Calculated properties

formula & system & functional & remark & breaking Ni-N bond distance at the TS [Å] & TS imaginary mode frequency with a frozen slab (absolute value) [cm^-1] & Q$_{ads}$^TS (Bader, net) [e] & ZPVE correction to the forward barrier height [eV] \\
\hline
reaction Ni(iPr-amd)2* → Ni(iPr-amd)* + iPr-amd* on Al/Ni-terminated NiAl(110) precovered with 4.9 C2H5 per nm² & 1.64 nm² cell, iPr-amd: N,N'-diisopropylacetamidinate & rev-vdW-DF2 & the barrier may be too high, as the path starts above the reactants' lowest state & 3.35 & 33 & -0.07 & -0.10 \\